- PuBr2Cl3 in Cm, monoclinic: r²SCAN+rVV10 me* at 16° from the (100) plane normal 22 m₀, effective mass of electrons at an angle of 16° to the crystallographic c axis 25 m₀